DFT results

The (100) face of ThCrS$_3$ in Pnma (d$_{slab}$ = 14.2 Å) was studied in hybrid DFT (HSE06) (remark: not the ground state; doubtful), where its CBM depth below vacuum equals 4.2 eV.
The (001) face of ScWN$_3$ in P2$_1$/m (d$_{slab}$ = 15.0 Å) was studied in DFT (PBEsol), where its CBM depth below vacuum equals 3.9 eV.